Simulation summary

rock-salt TiN [Fm-3m], (110) surface, 6.0 Å film | BLYP (remark: doubtful: it includes the strain energy of another functional's geometry) | surface energy σ: 2.3 J m⁻²
ordered Hf₀.₅Ti₀.₅S₂ [Cmmm, #65], (010) slab, 16.8 Å film | PET-MAD-S 1.6 (machine-learned potential) | surface energy σ: 0.3 J m⁻²
VPtNi [Imm2], (100) surface, 4.0 Å film | PET-OMat-S (machine-learned potential) | surface energy σ: 2.3 J m⁻²
AlIn₂P₂As [P3m1, #156], (112̄0) slab, 4.2 Å film | SevenNet-0 (machine-learned potential) | surface energy σ: 0.5 J m⁻²
ordered Hg₀.₅Zn₀.₅O [P3m1, #156], (112̄0) slab, 5.1 Å film | PBE | surface energy σ: 0.3 J m⁻²
CsCl-type ZnLa, (110) slab, 13.3 Å film | r2SCAN (remark: doubtful: it includes the strain energy of another functional's geometry) | surface energy σ: 0.8 J m⁻²
fcc cobalt, (001) slab, 5.2 Å film | PBE (remark: doubtful: it includes the strain energy of another functional's geometry) | surface energy σ: 2.5 J m⁻² [experiment: Co (Fm-3m): mean surface energy 1.95 J/m² (solid-vapour, near melting point)]
CuRu3 [Pm-3m], (111) surface, 8.6 Å film | vdW-DF-cx (remark: doubtful: it includes the strain energy of another functional's geometry) | surface energy σ: 2.5 J m⁻²